Relaxed structures from a DFT study of the reaction AlCl3* → AlCl2* + Cl* on Al-terminated θ-CuAl2(001) precovered with 2.2 dmap per nm²

They can include metastable forms and reference structures, such as a clean host or a free molecule. Learned potentials proposed many of the starting structures, and made any amorphous part.

A slab (Al80C20Cu30H48N4O4), relaxed in rev-vdW-DF2 with the first 60 atoms held:
186
Lattice="13.5152 0 0 0 13.5152 0 0 0 27.5" pbc="T T F"
Al 2.275 0.068 6
Al 5.474 0.428 6
Al 13.447 2.275 6
Al 3.131 2.635 6
Al 7.681 2.771 6
Al 10.88 3.131 6
Al 5.338 4.978 6
Al 8.537 5.338 6
Al 13.087 5.474 6
Al 2.771 5.834 6
Al 10.744 7.681 6
Al 0.428 8.041 6
Al 4.978 8.177 6
Al 8.177 8.537 6
Al 2.635 10.384 6
Al 5.834 10.744 6
Al 10.384 10.88 6
Al 0.068 11.24 6
Al 8.041 13.087 6
Al 11.24 13.447 6
Cu 0 0 7.218
Cu 9.461 1.352 7.218
Cu 5.406 2.703 7.218
Cu 1.352 4.055 7.218
Cu 10.812 5.406 7.218
Cu 6.758 6.758 7.218
Cu 2.703 8.109 7.218
Cu 12.164 9.461 7.218
Cu 8.109 10.812 7.218
Cu 4.055 12.164 7.218
Al 3.987 0.924 8.435
Al 7.186 1.284 8.435
Al 11.736 1.419 8.435
Al 1.419 1.779 8.435
Al 9.393 3.627 8.435
Al 12.591 3.987 8.435
Al 3.627 4.122 8.435
Al 6.826 4.482 8.435
Al 1.284 6.33 8.435
Al 4.482 6.69 8.435
Al 9.033 6.826 8.435
Al 12.232 7.186 8.435
Al 6.69 9.033 8.435
Al 9.889 9.393 8.435
Al 0.924 9.529 8.435
Al 4.122 9.889 8.435
Al 12.096 11.736 8.435
Al 1.779 12.096 8.435
Al 6.33 12.232 8.435
Al 9.529 12.591 8.435
Cu 0 0 9.653
Cu 9.461 1.352 9.653
Cu 5.406 2.703 9.653
Cu 1.352 4.055 9.653
Cu 10.812 5.406 9.653
Cu 6.758 6.758 9.653
Cu 2.703 8.109 9.653
Cu 12.164 9.461 9.653
Cu 8.109 10.812 9.653
Cu 4.055 12.164 9.653
Al 13.139 5.514 10.719
Al 7.96 13.114 10.73
Al 11.235 13.368 10.738
Al 2.299 0.103 10.782
Al 5.416 0.448 10.822
Al 13.388 2.287 10.784
Al 3.14 2.627 10.792
Al 7.652 2.8 10.779
Al 10.876 3.132 10.826
Al 5.312 4.994 10.776
Al 8.518 5.326 10.777
Al 2.739 5.854 10.816
Al 10.702 7.679 10.786
Al 0.433 8.022 10.78
Al 4.998 8.22 10.764
Al 8.187 8.526 10.794
Al 2.6 10.408 10.772
Al 5.837 10.723 10.777
Al 10.417 10.849 10.827
Al 0.02 11.254 10.829
Cu 9.47 1.348 12.124
Cu 10.817 5.38 12.131
Cu 6.787 6.773 12.072
Cu 2.706 8.099 12.126
Cu 8.161 10.777 12.095
Cu 4.081 12.2 12.135
Cu 5.37 2.648 12.172
Cu 1.386 4.114 12.194
Cu 12.168 9.434 12.194
Cu 13.491 13.504 12.196
Al 1.595 1.751 12.845
Al 12.436 7.054 12.85
Al 9.146 3.688 12.943
Al 12.626 3.969 12.948
Al 9.654 12.539 12.854
Al 7.214 1.215 13.007
Al 11.702 1.417 12.999
Al 3.736 4.267 12.991
Al 4.583 6.744 13.023
Al 9.836 9.187 13.014
Al 0.994 9.6 12.956
Al 4.23 9.885 12.989
Al 1.829 12.041 13.011
Al 6.44 12.221 12.981
Al 6.704 4.545 13.149
Al 6.707 9.033 13.104
Al 8.997 6.727 13.154
Al 4.464 0.683 13.499
Al 1.843 6.261 13.528
Al 12.546 11.557 13.51
O 2.802 1.37 14.238
O 0.091 6.643 14.306
O 10.796 12.007 14.254
O 12.081 2.75 14.357
H 10.624 4.07 15.027
H 0.378 8.457 15.227
H 9.788 1.747 15.385
H 3.696 2.809 15.428
H 1.316 3.367 15.399
H 11.484 8.031 15.388
H 2.483 8.857 15.407
H 12.577 0.263 15.469
C 2.956 1.983 15.53
C 11.299 3.302 15.461
C 0.05 7.435 15.511
H 4.049 8.038 15.477
H 8.347 12.044 15.492
H 0.752 13.296 15.589
H 9.082 10.44 15.723
H 4.214 11.876 15.748
C 10.506 12.086 15.662
H 5.969 12.163 15.72
N 4.786 0.397 15.786
H 6.837 0.874 15.762
N 2.39 6.774 15.838
N 12.937 11.708 15.798
H 12.917 4.63 15.923
C 3.054 8.087 15.944
H 1.418 11.044 15.883
H 10.512 13.15 15.946
H 5.765 2.273 15.98
H 4.214 5.734 15.983
C 9.149 11.5 16.016
C 13.269 13.123 16.012
H 0.867 1.789 16.064
C 10.479 2.208 16.133
C 1.656 2.548 16.05
C 12.161 7.512 16.087
H 11.491 10.27 16.244
C 5.019 12.503 16.158
C 5.917 1.22 16.255
H 7.967 3.222 16.283
H 11.748 6.514 16.274
H 2.814 0.05 16.428
C 3.532 0.884 16.401
H 2.776 4.791 16.443
H 0.206 9.855 16.431
C 0.479 10.913 16.442
C 11.628 11.354 16.378
H 11.188 1.434 16.471
C 12.234 3.958 16.456
C 3.246 5.778 16.502
C 1.061 6.831 16.472
H 9.123 4.541 16.551
H 0.754 5.807 16.727
H 12.818 3.201 16.999
C 8.71 3.628 17.003
H 12.17 8.066 17.04
H 3.167 8.371 17.01
H 1.786 2.93 17.076
H 8.978 11.588 17.102
H 13.262 13.37 17.094
H 11.658 4.529 17.198
N 9.773 2.679 17.322
H 5.064 12.395 17.259
H 6.025 1.134 17.354
H 3.711 1.227 17.438
H 1.099 7.416 17.415
H 8.56 0.912 17.525
H 0.612 11.234 17.494
H 11.602 11.583 17.463
H 3.406 6.046 17.565
H 8.189 3.913 17.93
C 9.273 1.553 18.094
H 10.115 0.919 18.413
H 8.758 1.92 18.994
